Simulation summary

SiH<sub>3</sub>Cl* → SiH<sub>2</sub>Cl* + H* on Si-terminated PtSi(011) (b < a < c) with 6.3 Cl nm⁻² preadsorbed, 1.58 nm² surface supercell by r2SCAN+rVV10//rev-vdW-DF2 (remark: the same calculation in rev-vdW-DF2 missed its lab check on clean surfaces' barriers; the surface itself rearranges) → E<sub>TS</sub> − E(separately adsorbed products) 0.79 eV
the reaction HCOOH* → CHOH* + O* on Ir(111) precovered with 2.9 CH2CHCH2 per nm², 1.03 nm² cell by RPBE//rev-vdW-DF2 → E<sub>TS</sub> − E(separately adsorbed products) 0.65 eV, change in transition-state energy from the clean surface, with both energies relative to the gas 0.54 eV
SiH<sub>2</sub>I<sub>2</sub>(ad) → SiH<sub>2</sub>I(ad) + I(ad) on Co/Si-terminated CoSi(100) precovered with 20.5 × 10¹⁴ Co atoms/cm², 1.17 nm² surface supercell by r2SCAN+rVV10//rev-vdW-DF2 (remark: the same calculation in rev-vdW-DF2 missed its lab check on clean surfaces' barriers; the energy of spin polarization is rev-vdW-DF2's; an adsorbed state may be short-lived; the slab's lower magnetic state isn't used; further bonds break past the saddle) → E<sub>TS</sub> − E(separately adsorbed products) 3.18 eV
the reaction Al(CH3)2Cl* → Al(CH3)2* + Cl* on Al/Ni-terminated NiAl(110) precovered with 7.5 CH3 per nm², 0.94 nm² cell by rev-vdW-DF2 (remark: this method missed its lab check on clean surfaces' barriers; the layer rearranges into a higher form than its reference, and a lower one may exist; an adsorbed state may be short-lived; the layer has a lower arrangement that the search missed; the barrier may be far too high, as the path may not begin at the reactant's lowest pose) → E<sub>TS</sub> − E(separately adsorbed products) 0.79 eV
reaction HI* → H* + I* on Rh(111) precovered with 1.9 acac per nm², 1.57 nm² cell, acac: acetylacetonate by RPBE//rev-vdW-DF2 (remark: the saddle is mainly another motion than the bond's breaking) → E<sub>TS</sub> − E(separately adsorbed products) 1.87 eV
reaction I2* → 2 I* on Si-terminated MnP-type RhSi(011) (axes b < a < c) precovered with 8.8 Cl per nm², 1.58 nm² surface supercell by RPBE//rev-vdW-DF2 (remark: the saddle has no imaginary mode on a rigid slab) → E<sub>TS</sub> − E(separately adsorbed products) 1.51 eV
the reaction MoO2Cl2* + Si* → MoO2Cl* + SiCl* on Si-terminated Mo3Si(110) precovered with 11.8 O per nm², 1.35 nm² cell by rev-vdW-DF2 (remark: this method missed its lab check on clean surfaces' barriers; the surface itself rearranges; the layer rearranges into a higher form than its reference, and a lower one may exist; an adsorbed state may be short-lived; the layer has a lower arrangement that the search missed; the barrier may be too high, as the path starts above the reactants' lowest state) → E<sub>TS</sub> − E(separately adsorbed products) 4.59 eV
SiH<sub>4</sub>(ads) → SiH<sub>3</sub>(ads) + H(ads) on MoSi<sub>2</sub>(112) (tetragonal, Si termination, Cl precoverage 4.8 nm⁻²), 1.24 nm² surface supercell by rev-vdW-DF2 (remark: this method missed its lab check on clean surfaces' barriers; the surface itself rearranges; the layer rearranges into a higher form than its reference, and a lower one may exist; the saddle has no imaginary mode on a rigid slab) → E<sub>TS</sub> − E(separately adsorbed products) 0.53 eV
the reaction CH2C* → CHC* + H* on Al-terminated Al3Ti(110) precovered with 10.7 C per nm², 1.4 nm² cell by RPBE//rev-vdW-DF2 (remark: the surface itself rearranges; the layer rearranges into a higher form than its reference, and a lower one may exist; the layer rearranges into a lower form than its reference; the layer has a lower arrangement that the search missed; counts from the reactant's rearranged layer; may include a further rebuilding of the surface) → E<sub>TS</sub> − E(separately adsorbed products) 1.06 eV
cleavage of SiH<sub>2</sub>I<sub>2</sub>* into SiHI<sub>2</sub>* and H* on CsCl-structured RuSi(110) with Ru/Si termination and 5.1 preadsorbed I per nm², 0.97 nm² surface supercell by RPBE//rev-vdW-DF2 (remark: the layer rearranges into a higher form than its reference, and a lower one may exist) → E<sub>TS</sub> − E(separately adsorbed products) 0.63 eV
reaction of adsorbed CH<sub>3</sub>OH with adsorbed O to give adsorbed CH<sub>3</sub>O and adsorbed OH on Mo(110) pre-covered with 10.7 O atoms per nm², 1.12 nm² surface supercell by RPBE//rev-vdW-DF2 (remark: the layer rearranges into a lower form than its reference; the layer has a lower arrangement that the search missed; the layer rearranges into a higher form than its reference, and a lower one may exist) → E<sub>TS</sub> − E(separately adsorbed products) 1.39 eV
the reaction SiH3Cl* → SiH2Cl* + H* on Si-terminated IrSi(011) (axes b < a < c) precovered with 5.1 F per nm², 1.57 nm² cell by RPBE//rev-vdW-DF2 → E<sub>TS</sub> − E(separately adsorbed products) 1.05 eV
SiH<sub>3</sub>Cl* → SiH<sub>3</sub>* + Cl* on Si-terminated tetragonal WSi<sub>2</sub>(112) with 14.5 preadsorbed Si atoms/nm², 1.24 nm² surface supercell by optB88-vdW//rev-vdW-DF2 (remark: the same calculation in rev-vdW-DF2 missed its lab check on clean surfaces' barriers; the surface itself rearranges; the search may have missed a lower arrangement of the layer) → E<sub>TS</sub> − E(separately adsorbed products) 2.28 eV
the reaction HCHO* → CH2* + O* on Ru(0001) precovered with 11.8 O per nm², 1.02 nm² cell by RPBE//rev-vdW-DF2 (remark: the barrier may be too high, as the path starts above the reactants' lowest state; the layer rearranges into a higher form than its reference, and a lower one may exist) → E<sub>TS</sub> − E(separately adsorbed products) 1.35 eV, transition-state level on the energy profile, with the gas-phase reactant as zero 1.85 eV, change in transition-state energy from the clean surface, with both energies relative to the gas 1.60 eV
reaction Si2H6* → 2 SiH3* on Si-terminated CoSi2(111) precovered with 2.7 (Cp) per nm², 1.49 nm² surface supercell by RPBE//rev-vdW-DF2 (remark: the barrier may be far too high, as the path may not begin at the reactant's lowest pose; the layer rearranges into a higher form than its reference, and a lower one may exist; the search may have missed a lower arrangement of the layer) → E<sub>TS</sub> − E(separately adsorbed products) 2.26 eV, transition-state level on the energy profile, with the gas-phase reactant as zero 1.98 eV
H<sub>2</sub>(ads) → 2 H(ads) on Al-terminated Al<sub>3</sub>Ta(110), Ta precoverage 15.8 nm⁻², 1.4 nm² surface supercell by optB88-vdW//rev-vdW-DF2 (remark: the same calculation in rev-vdW-DF2 missed its lab check on clean surfaces' barriers) → E<sub>TS</sub> − E(separately adsorbed products) 1.87 eV, transition-state level on the energy profile, with the gas-phase reactant as zero -0.34 eV